| Compound | Space group | Case | Functional | Remark | Result |
|---|---|---|---|---|---|
| β-NiB₄O₇ | - | - | r²SCAN+U | - | rms vibrational amplitude of O in the a direction at 298 K 0.059 Å; b-axis RMS displacement of O at 298 K 0.060 Å; rms displacement of O along c at 298 K 0.056 Å |
| ordered CuAlTe₁.₅S₀.₅ | C2 | - | r²SCAN+rVV10 and r²SCAN | - | Frohlich constant for electrons 0.206; electron-polaron binding energy Eb 8.1 meV; m*_pol (electron) 0.25 m₀; Frohlich coupling strength for holes 0.293; hole polaron binding energy 12 meV; effective mass of the hole polaron 0.42 m₀ |
| SrNi2Si | Pmmn | - | r2SCAN meta-GGA | - | rms atomic displacement of strontium per Cartesian direction at 0 K 0.046 Å; rms atomic displacement of nickel per Cartesian direction at 0 K 0.043 Å; rms atomic displacement of silicon per Cartesian direction at 0 K 0.050 Å |
| kurgantaite (SrCaB₅O₉Cl·H₂O) | - | - | r2SCAN meta-GGA | - | rms vibrational amplitude of H in the a direction at 298 K 0.172 Å; b-axis RMS displacement of H at 298 K 0.191 Å; rms displacement of H along c at 298 K 0.172 Å; rms vibrational amplitude of B in the a direction at 298 K 0.065 Å; b-axis RMS displacement of B at 298 K 0.076 Å; rms displacement of B along c at 298 K 0.076 Å |
| ordered Hg₀.₅Cd₀.₅S | Pna2₁ | - | r²SCAN+rVV10 | - | spontaneous polarization Ps 52.8 μC/cm2; ferroelectric switching barrier (upper bound) 82.9 meV atom⁻¹; upper bound on the polar well depth 82.9 meV atom⁻¹; upper bound on the ideal switching field 18.1 MV/cm; nonpolar reference energy per atom above the polar state 82.9 meV atom⁻¹ |
| Bi₂OSe₂ | P4/nmm | - | r²SCAN+rVV10 | - | constant-volume specific heat capacity at 298 K 0.199 J g⁻¹ K⁻¹ |
| orthorhombic neodymium chromite | - | 600 K | r²SCAN+U | - | phonon thermal conductivity (κph) 4.3 W m⁻¹ K⁻¹; lattice thermal conductivity without isotope scattering 4.3 W m⁻¹ K⁻¹; lattice thermal conductivity at a grain size of 100 nm 3.0 W m⁻¹ K⁻¹; lattice thermal diffusivity αL 1.3 mm²/s; constant-volume heat capacity 3.34 MJ/(m³ K); heat-capacity-weighted anharmonic phonon linewidth as a percentage of frequency 3.6 |
| sodium hydrogen selenate | P2₁/c | 300 K | r2SCAN meta-GGA | - | lattice contribution to the thermal conductivity parallel to a 1.2 W m⁻¹ K⁻¹; lattice thermal conductivity κl in the b direction 1.4 W m⁻¹ K⁻¹; κL,c 1.1 W m⁻¹ K⁻¹ |
| CsH₃P₂O₆ | P1̄ | 300 K | r2SCAN meta-GGA | - | percentage ratio of third-order to harmonic forces under classical thermal sampling 16; % of heat-carrying phonon scattering from 4ph processes 33; percentage contribution of tunneling to thermal conductivity 57 |
| InIrZrMg | F4̄3m | - | r2SCAN meta-GGA | signs depend on the cell's orientation | linear EO (Pockels) coefficient r41 -0.91 pm/V |
| NaMo₂P₃O₁₂ | C2 | - | r²SCAN+U and HSE06 | - | high-frequency dielectric constant 3.30; ionic dielectric constant 5.27; optical refractive index 1.82; n_max − n_min 0.059; electronic zero-frequency reflectivity R(0) 0.084; electronic polarizability 25.0 Å³ per formula unit |
| Ba₃Sb₂O₆ | P1̄ | p-type transport | HSE06 + spin-orbit coupling | The holes are so heavy that they may hop rather than move in bands, which the calculation assumes | absolute Seebeck coefficient S(T = 900 K) at doping level N = 1e+18 cm⁻³ 701 uV/K; absolute Seebeck coefficient S(T = 900 K) at doping level N = 1e+19 cm⁻³ 503 uV/K; absolute Seebeck coefficient S(T = 900 K) at doping level N = 1e+20 cm⁻³ 303 uV/K; absolute Seebeck coefficient S(T = 900 K) at doping level N = 1e+21 cm⁻³ 89 uV/K |
| Sr2PtH6 | Cmce | - | r2SCAN meta-GGA | - | rms vibrational amplitude of Sr in the a direction at 298 K 0.098 Å; b-axis RMS displacement of Sr at 298 K 0.094 Å; rms displacement of Sr along c at 298 K 0.094 Å; rms vibrational amplitude of Pt in the a direction at 298 K 0.096 Å; b-axis RMS displacement of Pt at 298 K 0.111 Å; rms displacement of Pt along c at 298 K 0.111 Å |
| GaMgAgSe₃ | Cm | - | r²SCAN and r²SCAN+rVV10 | signs depend on the cell's orientation | linear EO (Pockels) coefficient r11 3.98 pm/V; linear EO (Pockels) coefficient r31 -2.68 pm/V; linear EO (Pockels) coefficient r53 -2.65 pm/V; linear EO (Pockels) coefficient r33 -2.41 pm/V; linear EO (Pockels) coefficient r51 -1.43 pm/V; linear EO (Pockels) coefficient r62 1.23 pm/V |
| PtSi₃As₂ | P1 | - | r²SCAN + spin-orbit coupling | The undoped crystal's own electrons and holes change the coefficient by 10 μV/K or more up to 10¹⁸ per cm³ at 600 K and up to 10¹⁹ at 900 K, and the second set's often at heavier doping and lower temperature too. Those values, of which some even have their sign reversed, hang on the gap, and on giving electrons and holes the same relaxation time. r2SCAN usually makes a gap too narrow. HSE06 gives these bands a gap of 0.76 eV | Seebeck coefficient at zero doping and T = 300 K -167 uV/K; Seebeck coefficient at zero doping and T = 600 K -139 uV/K; Seebeck coefficient at zero doping and T = 900 K -133 uV/K |
| Ba₃NF₃ | P2₁/m | - | r2SCAN meta-GGA | - | rms atomic displacement of barium per Cartesian direction at 0 K 0.040 Å; rms atomic displacement of nitrogen per Cartesian direction at 0 K 0.075 Å; rms atomic displacement of fluorine per Cartesian direction at 0 K 0.072 Å |
| TeS2 | C2 | - | r²SCAN+rVV10 and r²SCAN | signs depend on the cell's orientation | d14 coefficient 14.5 pC/N; d16 coefficient 33.0 pC/N; d21 coefficient 70.9 pC/N; d22 coefficient -116 pC/N; d23 coefficient 8.1 pC/N; d25 coefficient -49.2 pC/N |
| Ho₂O₂CN₂ | P3̄m1 | p-type transport | HSE06 hybrid DFT | - | absolute Seebeck coefficient S(T = 600 K) at doping level N = 1e+18 cm⁻³ 783 uV/K; absolute Seebeck coefficient S(T = 600 K) at doping level N = 1e+19 cm⁻³ 585 uV/K; absolute Seebeck coefficient S(T = 600 K) at doping level N = 1e+20 cm⁻³ 386 uV/K; absolute Seebeck coefficient S(T = 600 K) at doping level N = 1e+21 cm⁻³ 190 uV/K |
| LiSrBS3 | Pnma | electrons | r²SCAN + spin-orbit coupling | - | absolute Seebeck coefficient S(T = 300 K) at doping level N = 1e+18 cm⁻³ -510 uV/K; absolute Seebeck coefficient S(T = 300 K) at doping level N = 1e+19 cm⁻³ -315 uV/K; absolute Seebeck coefficient S(T = 300 K) at doping level N = 1e+20 cm⁻³ -140 uV/K; absolute Seebeck coefficient S(T = 300 K) at doping level N = 1e+21 cm⁻³ -50 uV/K |
| Mo₂La₂O₇ | I4₁/a | - | r²SCAN+U | - | energy above the hull (EAH) 0.0 meV atom⁻¹; density ρ 6.44 g/cm3 |
| yttrium oxyfluoride | P2₁/c | 600 K | r2SCAN meta-GGA | - | phonon thermal conductivity (κph) 3.6 W m⁻¹ K⁻¹; lattice thermal conductivity without isotope scattering 3.6 W m⁻¹ K⁻¹; lattice thermal conductivity at a grain size of 100 nm 3.2 W m⁻¹ K⁻¹; lattice thermal diffusivity αL 1.3 mm²/s; constant-volume heat capacity 2.77 MJ/(m³ K); heat-capacity-weighted anharmonic phonon linewidth as a percentage of frequency 4.1 |
| K₃H₃F₂S₂O₈ | C2 | - | HSE06 hybrid DFT | - | high-frequency dielectric constant 2.08; optical refractive index 1.44; n_max − n_min 0.010; electronic zero-frequency reflectivity R(0) 0.033; electronic polarizability 15.4 Å³ per formula unit |
| RuY₃O₆ | R3̄ | - | r2SCAN meta-GGA | - | centroid of the Y-projected phonon DOS 192 cm-1; centroid of the Ru-projected phonon DOS 244 cm-1; centroid of the O-projected phonon DOS 415 cm-1 |
| Mn₂LuO₅ | Pbam | - | r²SCAN+U and HSE06 | - | high-frequency dielectric constant 5.36; ionic dielectric constant 8.45; optical refractive index 2.32; n_max − n_min 0.307; electronic zero-frequency reflectivity R(0) 0.158; electronic polarizability 12.1 Å³ per formula unit |